DFT results

When NbPt [Amm2] is calculated with r2SCAN+SOC, the DOS near E<sub>F</sub> (about ±0.2 eV) is 0.883 states/eV per atom.

We ran LDA (VWN) on WB2 [R-3m] and found that its DOS near E<sub>F</sub> (about ±0.2 eV) is 0.299 states/eV per atom.